Calculated properties

Formula, Space group, Method, Remark, LaIn6–LaGa6 mixing energy (P4/nbm endmembers as reference) [meV atom⁻¹]
La2InGa11, Cm, PET-OMat-S (machine-learned potential), doubtful: the cell and its end members may not have kept one structure, 4.399